Calculated properties

compound & system & method & result \\
\hline
γ-CuI & neutral copper vacancy, supercell size: 32 atoms & r²SCAN & mean outward relaxation of the nearest neighbours around the defect -0.039 angstrom; maximum host-atom displacement Δr$_{max}$ 0.055 angstrom \\
TaTi2Se6 & P substituting for Se (next to 3 Ti) in a sheet, 5.56% P & r²SCAN & vertical height h between the lowest and highest atoms 3.138 angstrom; average bond length at the dopant site (3 nearest neighbors) 2.389 angstrom; areal strain based on area per atom 0.109 % \\